Calculated properties

## zinc selenide (ZnSe), under biaxial strain of +0.8% in the (001) plane
PBEsol results
lattice thermal conductivity at 300 K, averaged over x, y and z: 18.49 W m-1 K-1
κL perpendicular to c at 300 K: 18.89 W m-1 K-1
lattice thermal conductivity in the c direction at 300 K: 17.71 W m-1 K-1
average lattice thermal conductivity of the isotopically pure crystal at 300 K: 19.46 W m-1 K-1
expt.: unstrained ZnSe (F-43m): thermal conductivity = 0.19 W/(cm K) (298 K), thermal conductivity = 18 W/(m K) (300 K, CVD material); unstrained ZnSe (sphalerite, F-43m): thermal conductivity = 19 W/(m K)

## half-Heusler LiMgAs, pressure: 5 GPa
PBEsol results
remark: doubtful
lattice thermal conductivity at 300 K, averaged over x, y and z: 16.89 W m-1 K-1
average lattice thermal conductivity of the isotopically pure crystal at 300 K: 17.14 W m-1 K-1

## HgAl2S4 (space group I-4)
PET-OMat-S (machine-learned potential) results
lattice thermal conductivity at 300 K, averaged over x, y and z: 2.411 W m-1 K-1
κL perpendicular to c at 300 K: 2.308 W m-1 K-1
lattice thermal conductivity in the c direction at 300 K: 2.618 W m-1 K-1
average lattice thermal conductivity of the isotopically pure crystal at 300 K: 2.422 W m-1 K-1

## cubic sodium lithium antimonide (NaLi₂Sb) (space group Fm3̄m, No. 225), pressure: 2.5 GPa
PET-MAD-S 1.6+D3(BJ) (machine-learned potential) results
lattice thermal conductivity at 300 K, averaged over x, y and z: 8.754 W m-1 K-1
average lattice thermal conductivity of the isotopically pure crystal at 300 K: 9.419 W m-1 K-1

## cadmium telluride (CdTe)
PET-OMAD-S+D3(BJ) (machine-learned potential) results
lattice thermal conductivity at 300 K, averaged over x, y and z: 6.076 W m-1 K-1
average lattice thermal conductivity of the isotopically pure crystal at 300 K: 6.227 W m-1 K-1
expt.: thermal conductivity = 0.06 W/(cm K) (zincblende)

## trigonal ordered AlP₀.₅Sb₀.₅ (space group P3m1, No. 156), under biaxial strain of -1.5% in the (0001) plane
PBEsol results
remark: doubtful
lattice thermal conductivity at 300 K, averaged over x, y and z: 20.83 W m-1 K-1
κL perpendicular to c at 300 K: 24.30 W m-1 K-1
lattice thermal conductivity in the c direction at 300 K: 13.90 W m-1 K-1
average lattice thermal conductivity of the isotopically pure crystal at 300 K: 21.00 W m-1 K-1

## antifluorite Li2Se (space group Fm-3m)
PET-OMAD-S+D3(BJ) (machine-learned potential) results
lattice thermal conductivity at 300 K, averaged over x, y and z: 14.47 W m-1 K-1
average lattice thermal conductivity of the isotopically pure crystal at 300 K: 16.37 W m-1 K-1

## zinc blende ZnS
PBEsol results
lattice thermal conductivity at 300 K, averaged over x, y and z: 43.68 W m-1 K-1
average lattice thermal conductivity of the isotopically pure crystal at 300 K: 51.05 W m-1 K-1
expt.: thermal conductivity = 0.27 W/(cm K), or 27 W/(m K) (cubic, 300 K)

## aluminum nitride (AlN)
PBEsol results
lattice thermal conductivity at 300 K, averaged over x, y and z: 309.9 W m-1 K-1
κL perpendicular to c at 300 K: 317.3 W m-1 K-1
lattice thermal conductivity in the c direction at 300 K: 295.0 W m-1 K-1
average lattice thermal conductivity of the isotopically pure crystal at 300 K: 310.3 W m-1 K-1
expt.: thermal conductivity = 2.85 W/(cm K), or 285 W/(m K) (2H), thermal conductivity = 170 W/(m K) (packaging ceramic), thermal conductivity = 170 W/(m K) (packaging material)

## rhombohedral ordered Ga₀.₅Al₀.₅N (space group R3̄m, No. 166)
PET-OMAD-S (machine-learned potential) results
lattice thermal conductivity at 300 K, averaged over x, y and z: 16.86 W m-1 K-1
κL perpendicular to c at 300 K: 17.21 W m-1 K-1
lattice thermal conductivity in the c direction at 300 K: 16.16 W m-1 K-1
average lattice thermal conductivity of the isotopically pure crystal at 300 K: 16.96 W m-1 K-1

## cubic ordered Na₀.₂₅Li₁.₇₅Se (space group P4̄3m, No. 215)
PBEsol results
lattice thermal conductivity at 300 K, averaged over x, y and z: 4.761 W m-1 K-1
average lattice thermal conductivity of the isotopically pure crystal at 300 K: 4.879 W m-1 K-1
⟨ε∞⟩: 4.350
mean long-wavelength refractive index: 2.086
optical anisotropy Δn (ne − no): 0.000

## wurtzite MgS (space group P6₃mc, No. 186)
PET-OMAD-S (machine-learned potential) results
lattice thermal conductivity at 300 K, averaged over x, y and z: 25.60 W m-1 K-1
κL perpendicular to c at 300 K: 25.20 W m-1 K-1
lattice thermal conductivity in the c direction at 300 K: 26.40 W m-1 K-1
average lattice thermal conductivity of the isotopically pure crystal at 300 K: 26.60 W m-1 K-1

## trigonal GaAl₂P₂As (space group P3m1, No. 156), under biaxial strain of +1% in the (0001) plane
PET-MAD-S 1.6 (machine-learned potential) results
lattice thermal conductivity at 300 K, averaged over x, y and z: 41.16 W m-1 K-1
κL perpendicular to c at 300 K: 45.15 W m-1 K-1
lattice thermal conductivity in the c direction at 300 K: 33.18 W m-1 K-1
average lattice thermal conductivity of the isotopically pure crystal at 300 K: 41.76 W m-1 K-1

## rocksaline MgMoN₂, under biaxial strain of -1% in the (0001) plane
PET-MAD-S 1.6 (machine-learned potential) results
lattice thermal conductivity at 300 K, averaged over x, y and z: 55.82 W m-1 K-1
κL perpendicular to c at 300 K: 68.81 W m-1 K-1
lattice thermal conductivity in the c direction at 300 K: 29.86 W m-1 K-1
average lattice thermal conductivity of the isotopically pure crystal at 300 K: 69.84 W m-1 K-1

## zinc-blende GaAs (space group F-43m), at 1.5 GPa
PBEsol results
lattice thermal conductivity at 300 K, averaged over x, y and z: 40.46 W m-1 K-1
average lattice thermal conductivity of the isotopically pure crystal at 300 K: 41.37 W m-1 K-1
expt.: GaAs (F-43m) at ambient pressure: thermal conductivity = 0.46 W/(cm K) (high resistivity)

## K2PdC2 (space group P-3m1), +1.5% uniaxial strain along [0001]
PBEsol results
remark: doubtful
lattice thermal conductivity at 300 K, averaged over x, y and z: 7.290 W m-1 K-1
κL perpendicular to c at 300 K: 2.045 W m-1 K-1
lattice thermal conductivity in the c direction at 300 K: 17.78 W m-1 K-1
average lattice thermal conductivity of the isotopically pure crystal at 300 K: 7.461 W m-1 K-1